[r²SCAN] PdPtNi4B2 (space group Amm2): unit-cell parameter a = 6.779 Å, length of lattice vector b = 2.946 Å, c = 8.281 Å, crystal density = 11.20 g/cm³, average nearest-neighbor distance = 2.087 Å, shortest center-to-vertex distance in the Ni coordination polyhedron = 2.029 Å
[r²SCAN] Zr2Ti2Fe2As3 (space group Amm2): cell volume per atom = 15.3 Å³/atom
[vdW-DF-cx] Pt2Si (space group I4/mmm): density of states N(E) averaged over approximately EF ± 0.2 eV = 0.246 states/eV per atom, Fermi velocity averaged over the Fermi surface = 10.81 10⁵ m/s, G_Hill = 61.51 GPa, aggregate Young's modulus Y (VRH) = 168.8 GPa, elastic tensor component C11 = 289.4 GPa, elastic tensor component C12 = 218.2 GPa
[r²SCAN] Ga4NP2As (space group Cm), -3% uniaxial strain along [001]: maximum distance from N to its first-shell neighbors = 2.136 Å, average lateral strain = 0.735 %
[r²SCAN] Ba2Ir3O8 (space group C2/m), -1.2% biaxial strain in the (001) plane (remark: doubtful: the average over energy may be far from the value at the Fermi level itself, and can even change the other way): density of states N(E) averaged over approximately EF ± 0.4 eV = 0.455 states/eV per atom
[HSE] Hf3Ta4TiSi4 (space group Amm2), -2% biaxial strain in the (001) plane: density of states N(E) averaged over approximately EF ± 0.4 eV = 0.416 states/eV per atom, energy difference ΔE with respect to the unstrained lattice = 16.95 meV atom⁻¹, average in-plane stress (tensile positive) = -8.389 GPa
[LAK] Y2BiO2 (space group I4/mmm), at 5 GPa: theoretical bandgap = 0.00 eV [experiment: Y2BiO2 (I4/mmm) at ambient pressure: band gap 0 eV (a metal, no gap)]
[AM05] Ta4RuFe3 (space group P4/mmm): density of states N(E) averaged over approximately EF ± 0.2 eV = 0.769 states/eV per atom, DOS spin polarization near EF = 55.87 %, largest atomic spin magnetic moment = 1.323 μB
[PBEsol+DMFT] Fe3Pb (space group P4mm) (remark: not the ground state): maximum long-time d-shell magnetic moment in the paramagnetic phase = 2.264 μB, largest instantaneous d-shell moment m_inst = 2.575 μB
[HSE] Ga4N2PAs (space group P3m1), P3m1 order with 10% unlike pairs (remark: doubtful: it includes the strain energy of another functional's geometry): energy per atom referenced to the P3m1-ordered phase with 40% unlike pairs = -24.46 meV atom⁻¹
[HSE] Cu4O3 (space group I41/amd), +1.5% uniaxial strain along [100], other dimensions held: magnetic moment per atom = 0.29 μB per atom
[HSE] V2MoSi2 (space group P4/mbm), on the lattice of Ta2MoSi2: density of states N(E) averaged over approximately EF ± 0.2 eV = 0.565 states/eV per atom, G_Hill = 88.05 GPa, aggregate Young's modulus Y (VRH) = 213.2 GPa, elastic tensor component C11 = 285.3 GPa, elastic tensor component C12 = 101.9 GPa, elastic tensor component C13 = 53.08 GPa
[PET-MAD-S 1.6 (machine-learned potential)] ThBi (space group P63/mmc): G_Hill = 26.31 GPa, aggregate Young's modulus Y (VRH) = 67.50 GPa, relative energy E_rel vs. the CsCl-type polymorph = 8.91 meV atom⁻¹, Poisson's ratio νH in the Hill approximation = 0.283, longitudinal sound speed in the polycrystalline material = 2.898 km/s, S-wave velocity of the polycrystalline material = 1.595 km/s
[WC] TiAsSe4 (space group P2/m): theoretical bandgap = 0.00 eV
[GGA-PBEsol] Li5HCl4 (space group I4/mmm), +2% uniaxial strain along [110]: cell volume per atom = 15.3 Å³/atom
[r2SCAN+D3(BJ)] CO2 (space group P42/mnm): theoretical bandgap = 7.29 eV
[LDA] Ba5Se4Te (space group I4/m): cell volume per atom = 35.3 Å³/atom
[r²SCAN] MnNF (space group Pmn21): maximum distance from N to its first-shell neighbors = 1.832 Å
[rev-vdW-DF2] Zn2CrS4 (space group Aem2): crystal density = 3.535 g/cm³, average nearest-neighbor distance = 2.238 Å, unit-cell parameter a = 7.821 Å, length of lattice vector b = 7.739 Å, c = 9.655 Å
[GGA-PBEsol] LaAu2ScO4 (space group C2/m): theoretical direct band gap = 2.323 eV
[SCAN+rVV10] TaAgCu4 (space group F-43m): cell volume per atom = 12.8 Å³/atom
[GGA-PBEsol] Rh3Ag2In (space group P4/mmm): wavenumber of the lowest-lying optical phonon at the Brillouin zone centre (negative if imaginary) = 102.9 cm^-1
[GW (G0W0 from r2SCAN)] Bi2SiN2O2 (space group P-3m1), on the lattice of Bi2CN2O2: strong-absorption onset (α = 10 μm⁻¹) = 2.018 eV, optical reflectance for 589 nm light = 28.61 %, index of refraction n for 589 nm light = 3.193, optical extinction coefficient at a wavelength of 589 nm = 0.554, index of refraction n for 193 nm light = 2.560, optical extinction coefficient at a wavelength of 193 nm = 1.582
[r²SCAN] Sr2Ni6Sn (space group C2/m), -1% uniaxial strain along [100]: cell volume per atom = 16.7 Å³/atom
[GGA-PBEsol] UOsGa5 (space group P4/mmm), +3% biaxial strain in the (100) plane: magnetic moment per atom = 0.00 μB per atom
[SevenNet-l3i5 (machine-learned potential)] LiNaPb2Cl6 (space group R3): elastic tensor component C44 = 8.88 GPa, Poisson's ratio νH in the Hill approximation = 0.321, longitudinal sound speed in the polycrystalline material = 2.716 km/s, S-wave velocity of the polycrystalline material = 1.395 km/s, Debye temperature derived from elastic moduli = 153.1 K
[r²SCAN] Pt6CdAl (space group P4/mmm): bulk modulus = 227 GPa
[GGA-PBEsol] PbMoF6 (space group P312), -3% uniaxial strain along [0001]: cell volume per atom = 16.9 Å³/atom
[EAM (force field)] Ni3CoPt4 (space group C2/m): wavenumber of the lowest-lying optical phonon at the Brillouin zone centre (negative if imaginary) = 71.22 cm^-1
[HSE] InWN3 (space group Pmc21): strong-absorption onset (α = 10 μm⁻¹) = 2.536 eV, optical reflectance for 589 nm light = 35.14 %, index of refraction n for 589 nm light = 3.903, optical extinction coefficient at a wavelength of 589 nm = 0.174, index of refraction n for 193 nm light = 2.166, optical extinction coefficient at a wavelength of 193 nm = 1.716
[GGA-PBEsol] Ta2Pt9Ni (space group P4/mmm): S-wave velocity of the polycrystalline material = 2.314 km/s, Debye temperature derived from elastic moduli = 313.5 K
[GGA-PBEsol] Lu2Ni2O7 (space group Fd-3m): direction-averaged hole mass mh (harmonic mean) = 1.499 m_0, G_Hill = 114.1 GPa, aggregate Young's modulus Y (VRH) = 290.8 GPa, elastic tensor component C11 = 353.3 GPa, elastic tensor component C12 = 145.0 GPa